Simulation summary

Compound  Symmetry  Case  Functional  Result
RbK2Cu3As2  R-3m  neutral Rb vacancy, 32-atom cell, from the pure elements  r2SCAN  defect formation energy 1.8 eV
Ag₃MnF₇  -  thin film exposing the (010) face, thickness t ≈ 11 Å (ordered-cell indices)  r2SCAN  largest spin moment on one atom 2.595 μB
BaMg  Pmma  -  r2SCAN  density of states within about 0.4 eV of the Fermi level 0.949 states/eV per atom; shear modulus (Hill average) 10.36 GPa; Young's modulus (Hill average) 25.72 GPa; Poisson's ratio (Hill average) 0.242; longitudinal speed of sound in a polycrystal 3.086 km/s; transverse speed of sound in a polycrystal 1.801 km/s
Hf₅S₈Se₂  -  2D form  HSE12s  calculated widest gap near the Fermi level 1.908 eV; calculated gap between filled and empty levels 1.908 eV